We ran PET-OMAD-S (machine-learned potential) on hexagonal BiAgCu in P6$_{3}$mc (remark: doubtful: it relaxed to a cell whose proportions differ from the given one's by over 8%) and found that its B$_{0}$ is 50 GPa. We ran GGA-PBEsol on hexagonal AlNi$_{2}$Y in P6$_{3}$/mmc and found that its B$_{0}$ is 99 GPa. We ran GGA-PBEsol on tetragonal GaY$_{2}$Sb$_{4}$ in P$\bar{4}$m2 and found that its B$_{0}$ is 59 GPa. When orthorhombic TiBiCuS$_{4}$ in Imma is calculated with PET-OMat-S (machine-learned potential), the B$_{0}$ is 66 GPa. When rhombohedral Cd$_{2}$Mg$_{2}$KSb$_{3}$ in R$\bar{3}$m is calculated with PET-OMat-S (machine-learned potential), the B$_{0}$ is 26 GPa. We ran r²SCAN on orthorhombic BiInO$_{4}$ in Cmmm and found that its B$_{0}$ is 157 GPa. When ZnYSn2 in P4/mmm is calculated with MACE-MPA-0 (machine-learned potential), the B$_{0}$ is 60 GPa. We ran SevenNet-0 (machine-learned potential) on cubic AuSr$_{2}$ in Fm$\bar{3}$m and found that its B$_{0}$ is 24 GPa. When WNi2 in Immm is calculated with HSE, the B$_{0}$ is 279 GPa. When tetragonal CuLaCa$_{2}$Ba in P4/mmm is calculated with MACE-MPA-0 (machine-learned potential), the B$_{0}$ is 21 GPa. We ran GGA-PBEsol on orthorhombic Mg$_{3}$PdIr$_{2}$ in Cmmm and found that its B$_{0}$ is 139 GPa. We ran PET-MAD-S 1.6 (machine-learned potential) on cubic PdCu$_{4}$La in F$\bar{4}$3m and found that its B$_{0}$ is 95 GPa. We ran PET-MAD-S 1.6 (machine-learned potential) on Ge3Si5C8 in P3m1 and found that its B$_{0}$ is 199 GPa. When cubic SnPd$_{7}$ in Fm$\bar{3}$m is calculated with HSE, the B$_{0}$ is 169 GPa. When tetragonal Li$_{2}$BrClF$_{8}$ in P$\bar{4}$ is calculated with PET-MAD-S 1.6 (machine-learned potential) (remark: doubtful: it relaxed to a cell whose proportions differ from the given one's by over 8%), the B$_{0}$ is 18 GPa. We ran MACE-MPA-0 (machine-learned potential) on tetragonal Fe$_{7}$MnN$_{2}$ in I4/mmm and found that its B$_{0}$ is 207 GPa.